Computed values

Crystal & Space group & Case & Theory & Result \\
\hline
RhKSe$_{2}$ & R3m & +3% biaxial strain in the (0001) plane, other dimensions held & HSE12 & calculated band gap 1.9 eV \\
MgZnLa4N4 & Cmmm & - & PBEsol & formation energy -1.1 eV/atom \\
ZnGaInO$_{4}$ & R3m & -3% biaxial strain in the (0001) plane & SevenNet-0 (machine-learned potential) & energy relative to the unstrained cell 18.11 meV/atom; mean in-plane stress, positive in tension -8.348 GPa \\
Sc3BiAs4O16 & P2 & - & PBEsol & hole mass (harmonic mean over directions) 1.451 m_e; shear modulus (Hill average) 50.03 GPa; Young's modulus (Hill average) 134.6 GPa; highest zone-centre vibration of the computed cell 821.7 cm⁻¹; energy of mixing from BiAsO4 and ScAsO4 in the Pbcn structure 16.14 meV/atom; Poisson's ratio (Hill average) 0.345 \\
Al$_{2}$BAs$_{3}$ & P3m1 & +1% uniaxial strain along [0001] & MS2 & volume 20 Å³/atom \\
WTaN$_{2}$ & P-6 & - & LDA & volume 11 Å³/atom \\
Ga$_{5}$N$_{4}$As & Imm2 & - & PBEsol & density of states within about 0.2 eV of the Fermi level 0.086 states/eV per atom; shear modulus (Hill average) 78.37 GPa; Young's modulus (Hill average) 199.4 GPa; Poisson's ratio (Hill average) 0.272; Vickers hardness (empirical estimate) 11.84 GPa; longitudinal speed of sound in a polycrystal 6.420 km/s \\
Zn$_{3}$Se$_{2}$Te & Imm2 & - & MN15-L & hole mass (harmonic mean over directions) 0.290 m_e \\